We ran r2SCAN+rVV10 on HF on Cl- and NH-terminated β-Si3N4(0001) (6.0 and 6.0 per nm², respectively) (coverage 0.67 per nm², intact) (remark: at best metastable, as a reacted form is lower in r2SCAN+rVV10) and found that its shortest F-H···Cl hydrogen bond length, from adsorbate H to acceptor Cl is 2.28 Å and its largest adsorption-induced change in F-H bond length is 0.008 Å.
We ran HSE06 on r2SCAN geometries on a Zn atom (bonded to 4 O; 2.43 Å from the defect) at interstitial H (charge -1; as H on metal; nearest metals Ga at 1.6 Å, Zn at 2.0 Å, Zn at 2.4 Å, Ga at 3.1 Å and Zn at 3.1 Å) in amorphous InGaZnO4 cooled from the melt at 3 K/ps (remark: such values missed their lab check; a learned potential made the glass; usually not the lowest form at this charge) and found that its electric quadrupole interaction constant C_Q(⁶⁷Zn) is 21.8 MHz.